Calculated properties

bare Cu(111) slab, RuO4 adsorbed on a full inhibitor layer of methanesulfonic acid (bound by MeSO3H → CH3SO3* + ½ H2; 5.4 per nm²), lateral cell area: 1.48 nm² | rev-vdW-DF2//r2SCAN+rVV10 (remark: not checked against measurements; the adsorbed precursor has a lower state, perhaps behind a barrier; the adsorbed precursor is ionized, so this holds only at about one per cell; the inhibitors move aside, over an unknown barrier; the reference layer relaxed to a lower form) | molecular adsorption energy, E(surface + molecule) − E(surface) − E(molecule): -0.60 eV